DFT results

| Formula | Symmetry | Theory | Remark | ΔE_mix vs. Fd-3m ZrNi2 and Fd-3m ZrIr2 [meV atom⁻¹] |
|---|---|---|---|---|
| intermetallic Zr2NiIr3 | R-3m | r2SCAN | doubtful: the cell and its end members may not have kept one structure | -76.69 |
| intermetallic Zr2Ni3Ir | R-3m | r2SCAN | doubtful: the cell and its end members may not have kept one structure | -84.66 |